First-principles data

crystal, space group, system, functional, remark, result
HfMoSi, Pnma, +3% biaxial strain in the (001) plane, DFT (PBEsol), -, a 7.109 angstrom; lattice constant b 3.559 angstrom; cell length c 7.986 angstrom; ρ_calc 9.947 g/cm3; ⟨d_NN⟩ 2.598 angstrom; shortest center-to-vertex distance in the Si coordination polyhedron 2.518 angstrom
PbFCl-type CaHBr, -, "+2% biaxial strain in the (001) plane, other dimensions held", HSE06 hybrid DFT, -, calculated band gap 5.02 eV
wurtzite ZnTe, P6_3mc, -2% uniaxial strain along [0001], DFT (PBEsol), doubtful, uniaxial normal stress (compression negative) -1.897 GPa
MgCdZn2S4, P3m1, -, DFT (PBEsol), -, heat of formation -0.91 eV per atom
ordered Cd0.5Mg0.5O, P3m1, -, MACE-MPA-0+D3(BJ) (machine-learned potential), -, V/N 14.1 Å^3/atom
AlCl3, -, "atomically thin sheet, +1% biaxial strain in its plane", HSE06@PBE, -, ionization potential (IP) 9.02 eV
HfNb2TiO8, Cmm2, +1.5% biaxial strain in the (010) plane, DFT (PBEsol), doubtful, spin polarisation near the Fermi level 49.36 %
YSc2N3, I4/mmm, -, r2SCAN meta-GGA, doubtful: two programs disagree under PBEsol, lowest q = 0 optical phonon frequency ν_opt (minus sign if imaginary) 119.9 1/cm